Calculated properties

bare Pt(111) surface, one impact of a neutral 4 eV Xe atom, 45° off normal, 0 K slab, initial line of flight 1.17 and 1.94 Å from two Pt atoms of the top layer, depth z positive into the slab from the outermost host atom
functional: r²SCAN molecular dynamics
remark: one trajectory, not a mean
kinetic energy of the slab (at 1.3 fs): 0.00 eV
kinetic energy of the slab (at 27.2 fs): 0.00 eV
kinetic energy of the slab (at 53.6 fs): 0.00 eV
kinetic energy of the slab (at 80.2 fs): 0.00 eV
kinetic energy of the slab (at 107.7 fs): 0.02 eV
kinetic energy of the slab (at 137.3 fs): 0.21 eV